DFT results

We ran transition-state theory on r2SCAN+rVV10 on the etch step (*Si)GeCl3 → *SiCl + GeCl2(g) (GeCl2 leaving; once the site has reacted with 2 Cl2) on Si0.5Ge0.5(100)-(2×1):Cl (one Cl per dimer atom) (at the Ge that starts bonded to Cl at 2.18, Cl at 2.18, Cl at 2.20, Cl at 2.77 and Si at 2.53 Å, whose 2.18 Å bond breaks, whose 2.53 Å bond breaks, 1.22 nm² cell) (remark: this method missed its lab check on barriers; a lower path may exist; includes the strain of a crowded layer; one random arrangement of the alloy) and found that its lg(k/s⁻¹) for surmounting the energy barrier at 25 °C is 6.1, its lg(k/s⁻¹) for surmounting the energy barrier at 250 °C is 9.0 and its lg(k/s⁻¹) for surmounting the energy barrier at 600 °C is 10.6. We ran PBEsol on r2SCAN geometries on substitutional Li on the W site in amorphous W2C (unweighted average over sites) (remark: not checked against measurements; a learned potential made the glass; only 2 sites gave a value; sites were chosen for an easy hop of the host's atom) and found that its attractive interaction energy with a neighbouring W vacancy (negative if repulsive) is -0.50 eV. We ran PBEsol on HSE06 geometries on a pair made of a silicon substitutional on yttrium and a zirconium substitutional on yttrium in cubic Y2O3 (charge +1, spin 1/2, on the Y site with 6 O at a mean 2.28 Å and the Y site with 6 O at a mean 2.28 Å, about C1 symmetry, nucleus: Si with 4 O at 1.66 to 1.69 Å, part of the defect, 3.84 Å from the atom with the most spin) (remark: this charge is never the stable one) and found that its net unpaired spin inside the atomic Voronoi polyhedron is 0.007 electrons. When a platinum substitutional on gallium in GaP (μ_tot(q = -1) = 0 μB, μ_tot(q = -2) = 1 μB) is calculated with HSE06 + one-dimensional multiphonon theory (remark: the spin is unsure; a lower electronic state was found; the carrier changes its orbital on the way; other routes probably dominate; such values missed their lab check badly, and real capture can be far faster), the direct multiphonon-emission cross section for conduction-band electron capture at 300 K, q = -1 is 1.7e-23 cm², the direct multiphonon-emission cross section for conduction-band electron capture at 450 K, q = -1 is 5.9e-22 cm², the direct multiphonon rate coefficient for electron capture at T = 300 K into the defect with initial charge q = -1 is 3.2e-16 cm³/s and the activation energy of the electron capture cross-section near 300 K, charge state -1 is 0.23 eV. When the reaction O-H* + SiH2(NHtBu)2 → O-SiH2(NHtBu)* + tBuNH2 (first ligand exchange) on hydroxylated m-HfO2(-111) (2.3 terminal OH nm⁻², 2.3 bridging OH nm⁻²) (simulation box cross-sectional area: 1.31 nm2) is calculated with r2SCAN+rVV10 (remark: not checked against measurements; a more strongly bound state lies off this path; the gas binds more strongly elsewhere, from where a barrier would be higher), the E(pre-reaction complex) − E(surface) − E(gas-phase reactant) is -1.38 eV. We ran RPBE ΔSCF on r2SCAN+rVV10 geometries on a surface N atom (bonded to 5 Ti, and to Ti of the adsorbate; level with the adsorbate-free surface's top heavy atom) beside intact adsorbed TiF4 on clean TiN(100) surface (adsorbate coverage of 0.86 per nm²) (remark: its lab check passed, but had no case like this) and found that its binding energy of the N 1s photoemission line (zero at the Fermi level, calibrated using one measured line) is 397.63 eV and its N 1s chemical shift referenced to the substrate's own N 1s line is 0.41 eV. We ran r2SCAN + T-matrix on interstitial manganese in 4H-SiC (4H structure, net charge +1) (remark: not checked against measurements; the defect's scattering is probably a little low; a charged defect's resonance can depend on the cell's size) and found that its lowest resonant phonon-scattering frequency, sharp or broad, from the scattering phase shifts is 8.8 THz. We ran r2SCAN+rVV10 on a wurtzite-type Al0.75Y0.25N(0001) capacitor with N-terminated HfN(111) electrodes at zero bias (8 cation layers thick, ordered alloy with minority cations in zigzag chains, rock-salt HfN strained to match the film, abrupt interfaces, single domain) (remark: not checked against measurements; an electrode reconstructed) and found that its out-of-plane zero-field polarization of the structure at the film center, relative to the layered hexagonal phase is 112.2 μC/cm2, its D (mid-film) is 110.0 μC/cm2 and its mid-film ε_⊥ (vs. bulk clamped to the film's in-plane lattice) is -0.3 %. We ran r2SCAN+rVV10 on the band of the free N-H stretch of hydrogen-bonded NH2 bonded to Hf and Si (one mode per cell) at the reacting site before the step N-HfCl(NH2)2* + NH3 → N-Hf(NH2)3* + HCl (earlier: HfCl4 binds at N-H and loses Cl as HCl, then NH3 replaces the grafted group's Cl with NH2, releasing HCl (twice)) on β-Si3N4(0001) covered with NH2 (6.0 nm⁻²) and NH (6.0 nm⁻²) (computational cell 1.5 nm² in area) (remark: such values missed their lab check in r2SCAN+rVV10; rough for a hydrogen-bonded group) and found that its ν_anh (Morse estimate) is 3302 cm⁻¹. When AlCl_ads on rhodium (100) is calculated with detailed balance with unit sticking on r2SCAN+rVV10//rev-vdW-DF2 (remark: the same calculation in rev-vdW-DF2 missed its lab check on binding energies), the log10 of the thermal desorption rate constant k_des in s⁻¹ at 200 °C is -30.1, the log10 of the thermal desorption rate constant k_des in s⁻¹ at 300 °C is -22.1 and the log10 of the thermal desorption rate constant k_des in s⁻¹ at 400 °C is -16.5. We ran RPBE ΔSCF on r2SCAN+rVV10 geometries on a surface Ru atom (bonded to 6 Al and 4 Ru, and to Ru of the adsorbate; level with the adsorbate-free surface's top heavy atom) beside intact adsorbed RuCp2 on clean RuAl(110) surface (adsorbate coverage of 1.00 per nm²) (remark: its lab check passed, but had no case like this; partly dissociated, with a bond stretched by over 18%; at best metastable, as a reacted form is lower) and found that its Ru 3d5/2 chemical shift referenced to the substrate's own Ru 3d5/2 line is 0.16 eV. We ran r2SCAN ΔSCF on r2SCAN+rVV10 geometries on a Si atom (in ClH2Si; bonded to 2 H and Cl, and to O of the surface) of the adsorbed product of the step O-H* + SiH2Cl2 → O-SiH2Cl* + HCl on hydroxylated wurtzite-phase ZnO(10-10) carrying 3.0 terminal and 3.0 bridging OH with 3.0 co-adsorbed H2O per nm² (adsorbate coverage of 0.75 per nm²) (remark: its lab check passed, but had no case like this; the product may have lower forms) and found that its E_B(Si 2p3/2) (adsorbate-free surface E_vac = 0, calibrated to one experimental line) is 106.53 eV. When the reaction GaH(g) → GaH* (adsorption of a growth species) on AlN (0001) face covered with adsorbed hydrogen (three out of four top-layer atoms carry H, 1.00 nm² simulation cell) is calculated with ωB97M-V//r2SCAN+rVV10 (remark: not checked against measurements), the energy of adsorption (negative when energetically favourable) is -2.61 eV. When a pair made of a substitutional indium dopant and interstitial chromium in Si (lowest formation energy configuration for each q) is calculated with DD-r2SCAN, the algebraically smallest eigenvalue of P_ij, the elastic dipole tensor, in the 0 charge state (positive if the crystal expands) is 10.5 eV, the middle principal value of the elastic dipole tensor P_ij at q = 0 (positive = expands the crystal) is 10.5 eV and the highest principal component of the elastic dipole tensor, P_max (charge state 0, positive for expansion of the host) is 13.2 eV. When randomly placed V atoms on Mo sites in Mo (space group Im-3m) (25.0 per 100 lattice sites) is calculated with DFT-PBEsol, the typical spacing from one vanadium atom to the closest other vanadium atom is 2.65 Å, the typical shortest V–Mo distance for each V atom is 2.63 Å and the typical spacing from one molybdenum atom to the closest other molybdenum atom is 2.65 Å. When an adlayer of acac on Al-terminated NiAl(100) (1.49 nm² cell, acac: acetylacetonate) is calculated with r2SCAN+rVV10//rev-vdW-DF2 (remark: not checked against measurements; at best metastable in rev-vdW-DF2; a forced packing, past saturation), the Ē_f per adsorbate (θ = 4.7 nm⁻², zero of energy: CH4(g), H2O(g), H2(g)) is 4.07 eV. We ran PBEsol ΔSCF on r2SCAN+rVV10 geometries on an N atom (in C12H33HfN4; bonded to 2 C and Hf, and to Ga of the surface) of reacted Hf(NEtMe)4 (turned into C12H33HfN4 (with H from the slab, on Ga and O)) on amorphous InGaZnO4 with 6.9 OH per nm² (coverage 0.43 per nm²) (remark: not checked against measurements; one small patch, and a learned potential made the glass; the surface is metastable, as it has a lower form; other products may be lower) and found that its N 1s CLS (reference: N bound to 2 C and 1 Hf in gas-phase TEMAHf) is 0.35 eV. When Zr adatom on freestanding 1H-MoS2 (monolayer) with one Mo atom substituted by Re is calculated with RPBE on r2SCAN+rVV10 geometries (remark: the same calculation in r2SCAN+rVV10 missed its lab check), the energy at the top of the pass-through barrier, relative to the atom far from the sheet is -0.87 eV and the transition-state energy for passing through the sheet, relative to an adatom on the pristine sheet is 1.65 eV. When an In atom (bonded to 4 O; to 5 O without the defect; 2.99 Å from the defect) at interstitial H (charge -1; as a hydroxyl; nearest metals In at 2.5 Å, In at 2.6 Å, In at 2.8 Å, In at 3.0 Å and In at 3.3 Å) in indium gallium oxide (amorphous, 3 In per 1 Ga) is calculated with LAK on r2SCAN geometries (remark: such values missed their lab check, which had only other elements; a learned potential made the glass; it may ionize in a larger cell; metals trap two of the electrons, and in HSE06 such forms are almost never as stable as charge +1), the ¹¹⁵In nuclear quadrupole coupling constant (C_Q) is -119 MHz. We ran LAK on r2SCAN geometries on an O atom (bonded to 2 In, 1 Ga and 1 Zn at 1.88 to 2.22 Å) in non-crystalline In–Ga–Zn oxide with [In]:[Ga]:[Zn] = 1:3:2 (quenched, defect-free, sample ID 8) (remark: such values missed their lab check; a learned potential made the glass; the sign means little, as η is near 1) and found that its ¹⁷O C_Q is 2.82 MHz. We ran DFT-HSE06 on an O vacancy with added 2 H near the interface of SiO2 on Si(001) (model 2) (at a depth of 0.8 Å in the Si from interface 1) (remark: one site in one model; not checked against measurements) and found that its ΔE_rxn for passivation (ref. molecular H2, E_F at Si midgap, neg. = exothermic) is 0.01 eV. We ran DFT-r2SCAN on a pair made of a carbon substitutional on oxygen and a titanium substitutional on indium in bixbyite In2O3 (space group Ia-3) (lowest formation energy configuration for each q) (remark: not checked against measurements) and found that its relaxation volume for q = +2, E_F at the VBM is 0.6 Å³ and its Ω_rel for q = +2 with E_F at the conduction-band minimum is 11.4 Å³. We ran r2SCAN+rVV10 on the reaction O-H* + CrCp2 → O-Cr(C5H5)* + CpH (first ligand exchange) on α-cristobalite SiO2(101) surface with a single-silanol density of 4.9 nm⁻² (slab model with a 1.63 nm² lateral cell) and found that its interatomic distance of the newly created Cr-O bond in the reaction product is 1.89 Å. When BaTiO3 in the perovskite structure with 2 Bi and 2 Sc substituting for Ba and Ti, respectively, per 8 f.u. (one SQS configuration, stress-free cell, SG Cm, axes ordered a ≤ b ≤ c (pseudocubic), single domain, 0 K, fixed strain) is calculated with DFT (LDA) (remark: the same calculation in r2SCAN+rVV10 missed its lab check; the cell is polar, so this may be a frozen ferroelectric's response), the smallest principal component of the static permittivity tensor is 22.6, the middle eigenvalue of the static dielectric tensor is 54.6 and the max. principal static k-value is 99.0.